DFT results

We ran r2SCAN+rVV10 on ordered In0.5Ga0.5Te in P4/mmm, no. 123 and found that its bulk modulus B0 is 51 GPa. When B1 CdSe is calculated with PBEsol, the bulk modulus B0 is 71 GPa. Measurements on it find a bulk modulus of 74 GPa (6-coordinate, high-pressure phase). We ran PET-OMAD-S (machine-learned potential) on CaCu2Si2 in I4/mmm, no. 139 and found that its bulk modulus B0 is 96 GPa. In experiments on it, the bulk modulus is 93 GPa. We ran PBEsol on AlZrC2 in R-3m, no. 166 and found that its bulk modulus B0 is 205 GPa. We ran PBEsol on ordered Ga0.5Al0.5Sb in P-4m2, no. 115 and found that its bulk modulus B0 is 53 GPa. We ran PET-OMat-S (machine-learned potential) on Si2CSn in Fmm2, no. 42 and found that its bulk modulus B0 is 93 GPa. When BeZnSeTe in R3m, no. 160 (under uniaxial strain of +1% in the [0001] direction) is calculated with PBEsol, the bulk modulus B0 is 62 GPa. We ran PBEsol on NiCu2Al in F-43m, no. 216 and found that its bulk modulus B0 is 172 GPa.